[HSE06 + Boltzmann transport with a constant mean free path] hexagonal LuPtSn in P-62m, r2SCAN-relaxed structure (remark: the same calculation in r2SCAN missed its lab check; so anisotropic that a polycrystal's value can lie far from the mean): single-band carrier concentration at 295 K from the absolute value of the mean R_H = 0.504 ×10²² cm⁻³, Hall mobility at 295 K normalized to a 1 nm mean free path = 4.63 cm²/(V s)